DFT results

* Ge6SnSe8 [No. 148], two-dimensional structure, 1L: r²SCAN+rVV10 ionization energy 5.64 eV
* CsTl2NbTe4 [No. 121], (100) facet, 12.3 Å thin film: HSE06 ionization energy 5.51 eV
* Cd3ZnS3Se [No. 8], (010) facet, 6.1 Å thin film: optB88-vdW ionization energy 6.21 eV
* cubic Cs2AgFeCl6, (110) facet, 14.3 Å thin film: AM05 (remark: not the ground state) ionization energy 5.51 eV
* BiSbTe3 [Pmn21], sheet, 1 layer: vdW-DF-cx ionization energy 5.10 eV
* K2GeF6 [Fm-3m], (110) surface, 5.8 Å film: r²SCAN+D3(BJ) ionization energy 9.06 eV
* Ba4As2O [No. 107], (100) facet, 10.1 Å thin film: SCAN+rVV10 ionization energy 2.13 eV
* InTaO4 [No. 65], (100) facet, 16.9 Å thin film: LDA ionization energy 7.07 eV
* SbAsTe3 [No. 12], two-dimensional structure, 2-layer stack: HSE06+D3 ionization energy 4.87 eV
* FrRhF6 [No. 148], (11-20) facet, 4.0 Å thin film: r2SCAN ionization energy 7.57 eV
* HfO2 [No. 60], (010) facet, 11.4 Å thin film: HSE06 ionization energy 7.92 eV
* RbNaCdO2, thin film exposing the (001) face, film thickness ~7 Å, plane indexed on the ordered lattice: PBEsol ionization energy 3.74 eV